First-principles data

Ba1 I3 Rb1 in No. 62 by r2SCAN -> cell volume per atom 47.0 A^3/atom